We ran GGA-PBEsol on HgMg2S2Se (P3m1, #156) and found that its crystal density is 4.409 g/cm³, its avg. NN distance rNN is 2.497 Å, its cell length a is 4.120 Å, its cell parameter along the c axis is 10.05 Å and its ⟨dNN⟩ (Mg site, 4-fold coordination) is 2.488 Å.
When CLi6S (P-6m2, #187) is calculated with GGA-PBE, the crystal density is 1.450 g/cm³, the avg. NN distance rNN is 2.161 Å, the cell length a is 3.972 Å, the cell parameter along the c axis is 7.184 Å and the ⟨dNN⟩ (S site, 11-fold coordination) is 2.590 Å.
When the lead titanium molybdenum oxide Pb2TiMoO6 (I4/m, #87) is calculated with GGA-PBEsol, the crystal density is 8.839 g/cm³, the avg. NN distance rNN is 2.122 Å, the cell length a is 5.577 Å, the cell parameter along the c axis is 7.903 Å and the ⟨dNN⟩ (Pb site, 12-fold coordination) is 2.791 Å.
When the gallium indium nitride GaIn5N6 (P-6m2, #187) is calculated with r²SCAN, the crystal density is 7.039 g/cm³, the avg. NN distance rNN is 2.140 Å, the cell length a is 3.706 Å, the cell parameter along the c axis is 14.43 Å and the ⟨dNN⟩ (In site, 5-fold coordination) is 2.261 Å.
We ran LDA on Ba2ZrTiO6 (P4mm) and found that its crystal density is 6.312 g/cm³, its avg. NN distance rNN is 2.158 Å, its cell length a is 4.074 Å, its cell parameter along the c axis is 8.081 Å and its ⟨dNN⟩ (Ba site, 4-fold coordination) is 2.811 Å.
We ran GGA-PBE on the bismuth gallium oxide BiGaO3 (P6_3/mmc, #194) and found that its crystal density is 7.776 g/cm³, its avg. NN distance rNN is 2.042 Å, its cell length a is 3.638 Å, its cell parameter along the c axis is 12.17 Å and its ⟨dNN⟩ (Bi site, 6-fold coordination) is 2.388 Å.
When TiWSi (P3m1) is calculated with GGA-PBEsol, the crystal density is 9.205 g/cm³, the avg. NN distance rNN is 2.567 Å, the cell length a is 3.057 Å, the cell parameter along the c axis is 5.791 Å and the ⟨dNN⟩ (Si site, 6-fold coordination) is 2.587 Å.
When the tantalum zirconium platinum telluride TaZrPt2Te8 (P2/m, #10) is calculated with GGA-PBEsol, the crystal density is 8.717 g/cm³, the avg. NN distance rNN is 2.739 Å, the cell length a is 5.986 Å, the b-axis lattice constant is 7.861 Å, the cell parameter along the c axis is 6.814 Å and the β (conventional cell) is 90.79 degrees.
When the aluminum vanadium arsenide Al3V3As8 (P-6, #174) is calculated with GGA-PBEsol, the crystal density is 4.115 g/cm³, the avg. NN distance rNN is 2.389 Å, the cell length a is 10.04 Å, the cell parameter along the c axis is 3.850 Å and the ⟨dNN⟩ (As site, 3-fold coordination) is 2.437 Å.
When the cobalt chloride CoCl2 (C2/m, #12) is calculated with rev-vdW-DF2 (remark: not the ground state), the crystal density is 3.588 g/cm³, the avg. NN distance rNN is 2.405 Å, the cell length a is 6.123 Å, the b-axis lattice constant is 3.469 Å, the cell parameter along the c axis is 6.028 Å and the β (conventional cell) is 110.2 degrees. In experiments on CoCl2 (CdCl2 type, R-3m), the density is 3.356 g/cm³.
We ran GGA-PBE on the ruthenium lead tantalum oxide RuPb2TaO6 (Fm-3m, #225) and found that its crystal density is 10.05 g/cm³, its avg. NN distance rNN is 2.174 Å, its cell length a is 8.061 Å and its ⟨dNN⟩ (Ru site, 6-fold coordination) is 2.029 Å.
When GdInPb intermetallic (P6_3/mmc, #194) is calculated with GGA-PBE, the crystal density is 9.229 g/cm³, the avg. NN distance rNN is 3.221 Å, the cell length a is 5.316 Å, the cell parameter along the c axis is 7.048 Å and the ⟨dNN⟩ (In site, 3-fold coordination) is 3.069 Å.